Formula  Space group  Method  Result
monoclinic LaGaAl  C2/m  r²SCAN  colour CIELAB (L*) 80; colour CIELAB (a*) 0.00; colour CIELAB (b*) 1; colour CIELAB (C*) 1
tetragonal ZrMnSi  P4/nmm  r2SCAN + SOC  magnetic anisotropy constant 1.27 MJ/m³; magnetic anisotropy energy 0.39 meV per magnetic atom